Calculated properties

| Compound | Symmetry | Case | Method | Remark | Surface energy γ [J m-2] | expt. |
|---|---|---|---|---|---|---|
| monoclinic Hg₃S₂Se (010) | Cm | thickness t = 12.6 Å | PBE+D3 | - | 0.31 | - |
| hexagonal HfZrN₂ (112̄0) | P6̄m2 | thickness t = 7.9 Å | PET-OMat-S (machine-learned potential) | - | 1.94 | - |
| LaB12 | Fm-3m | (001) surface, 7.6 Å film | PBE | - | 3.28 | - |
| Cd2Hg2ZnS5 | Imm2 | (100) surface, 6.1 Å film | rSCAN | doubtful: it includes the strain energy of another functional's geometry | 0.41 | - |
| monoclinic TaSb₂ (001) | C2/m | thickness t = 14.3 Å | SevenNet-0 (machine-learned potential) | - | 1.33 | - |
| cubic InN (110) | - | thickness t = 7.1 Å | LDA | doubtful: it includes the strain energy of another functional's geometry | 1.52 | - |
| Rb2ClBr | P4/mmm | (110) surface, 11.6 Å film | PET-MAD-S 1.6 (machine-learned potential) | - | 0.20 | - |
| cubic VFeSb (110) | F4̄3m | thickness t = 6.1 Å | PET-OMat-S (machine-learned potential) | - | 1.67 | - |
| trigonal ZrWC (112̄0) | P3m1 | thickness t = 6.2 Å | SevenNet-l3i5 (machine-learned potential) | - | 2.75 | - |
| tetragonal AgGaS₂ (110) | - | thickness t = 6.1 Å | MACE-MPA-0 (machine-learned potential) | - | 0.38 | - |
| B1 PbSe (001) | - | thickness t = 9.3 Å | PET-MAD-S 1.6 (machine-learned potential) | - | 0.31 | - |
| GaAl3As4 | P-3m1 | (11-20) surface, 9.3 Å film | PBE | doubtful: it includes the strain energy of another functional's geometry | 0.41 | - |
| rhombohedral Mg₂Zn₃S₃Se₂ (112̄0) | R3m | thickness t = 7.9 Å | PW91 | doubtful: it includes the strain energy of another functional's geometry | 0.46 | - |
| tetragonal WSi2 | I4/mmm | (100) surface, 8.1 Å film | PBE | - | 2.66 | - |
| rhombohedral Cd₅S₃Se₂ (112̄0) | R3m | thickness t = 8.5 Å | PBE | - | 0.29 | - |
| GeSiO4 | Pmn21 | (100) surface, 4.1 Å film | rigid-ion Morse (force field) | - | 2.67 | - |
| orthorhombic RuIr (001) | Pmmn | thickness t = 19.0 Å | PBE | - | 3.50 | - |
| cubic MnZn (110) | Pm3̄m | thickness t = 10.4 Å | PBEsol | - | 1.87 | - |
| sphalerite (ZnS) | - | (110)-oriented surface, thickness t = 3.8 Å | PBEsol | - | 0.42 | - |
| orthorhombic Cd₂SeTe (100) | Pmn2₁ | thickness t = 8.9 Å | PBEsol | - | 0.24 | - |
| orthorhombic ZrP₂ (010) | Pnma | thickness t = 7.0 Å | PET-MAD-S 1.6 (machine-learned potential) | - | 1.32 | - |
| orthorhombic NbMo₂ (010) | Fmmm | thickness t = 6.8 Å | PBE | doubtful: it includes the strain energy of another functional's geometry | 2.69 | - |
| rhombohedral GeTe (112̄0) | - | thickness t = 10.4 Å | PET-OMAD-S (machine-learned potential) | - | 0.47 | - |
| YScO3 | R3c | (11-20) surface, 11.1 Å film | SevenNet-l3i5 (machine-learned potential) | - | 1.19 | - |
| orthorhombic Cd₂HgSTe₂ (010) | Imm2 | thickness t = 8.9 Å | r²SCAN+rVV10 | doubtful: it includes the strain energy of another functional's geometry | 0.34 | - |
| TiSi3C4 | P3m1 | (11-20) surface, 4.7 Å film | PET-MAD-S 1.6 (machine-learned potential) | - | 2.53 | - |
| tetragonal LiTiO₂ (100) | I4₁/amd | thickness t = 8.1 Å | PBE | - | 0.87 | - |
| cubic LiGa₃ (111) | Pm3̄m | thickness t = 4.6 Å | PET-OMat-S (machine-learned potential) | - | 0.44 | - |
| LiCoO2 | P63mc | (11-20) surface, 7.1 Å film | PET-OMAD-S (machine-learned potential) | - | 2.24 | - |
| face-centered cubic Cu (001) | - | thickness t = 9.1 Å | r²SCAN | - | 1.69 | Cu (Fm-3m): mean surface energy = 1.67 J/m² (solid-vapour, used for boundary data at 1065 C) |
| TiO | P-6m2 | (11-20) surface, 8.4 Å film | MACE-MPA-0 (machine-learned potential) | - | 1.40 | - |
| 1T-PdTe₂ (101̄0) | - | thickness t = 17.7 Å | rev-vdW-DF2 | doubtful: it includes the strain energy of another functional's geometry | 0.69 | - |